Crystal  Case  Functional  Remark  Result
OH/H-terminated Si(100)-(2×1) (one of each per dimer, all OH on the same side of the dimer row)  C atom (bonded to 3 H and N; one of 8 alike) of intact adsorbed Zr(NMe2)4, θ = 0.85 nm⁻²  PBEsol ΔSCF on r2SCAN+rVV10 geometries  not checked against measurements; the surface is metastable, as it has a lower form; at best metastable, as a reacted form is lower  ΔBE C 1s vs. isolated Zr(NMe2)4 molecule (C bonded to 3 H and N, 8-atom average) -1.35 eV
OH-terminated m-ZrO₂(-111) (4.5 bridging OH nm⁻²)  C atom (bonded to 3 H and C) of intact adsorbed Pt(MeCp)Me3, θ = 0.75 nm⁻²  r2SCAN ΔSCF on r2SCAN+rVV10 geometries  not checked against measurements  core-level C 1s binding-energy shift (relative to C bonded to 3 H and C in gaseous Pt(MeCp)Me3) -0.86 eV; initial-state part of the C 1s shift (relative to C bonded to 3 H and C in gaseous Pt(MeCp)Me3) 0.06 eV; final-state (screening) part of the C 1s shift (relative to C bonded to 3 H and C in gaseous Pt(MeCp)Me3) -0.92 eV